First-principles data

HSE predicts that Ge on Zr's site next to Nb on Zr's site in monoclinic ZrO2 (space group P21/c) (charge -2, spin 1/2, about C1 symmetry, nucleus: O with 1 Nb at 2.02 Å and 2 Zr at 2.11 to 2.16 Å, 2.02 Å from the atom with the most spin) has an a_iso(¹⁷O) of 3.39 MHz, a ¹⁷O anisotropic hfi parameter (A∥ − a)/2 of -3.98 MHz, a spin-up minus spin-down electron count in the atom's Voronoi cell of 0.032 electrons and a spin-up minus spin-down p occupation in the atom's PAW sphere of 0.004 electrons. HSE gives the N–N complex (N_O–N_O) in hexagonal La2O3 (charge +3, spin 1/2, on the O site with 4 La at a mean 2.39 Å and the O site with 4 La at a mean 2.39 Å, about Ci symmetry, nucleus: O with 4 La at 2.38 to 2.46 Å, 2.87 Å from the atom with the most spin, mean of 2 alike) an a_iso(¹⁷O) of -3.26 MHz, a ¹⁷O anisotropic hfi parameter (A∥ − a)/2 of -2.01 MHz, a ¹⁷O nuclear quadrupole coupling e²Qq/h of -0.56 MHz, an EFG asymmetry parameter η of 0.67, a spin-up minus spin-down electron count in the atom's Voronoi cell of 0.013 electrons and a spin-up minus spin-down p occupation in the atom's PAW sphere of 0.009 electrons.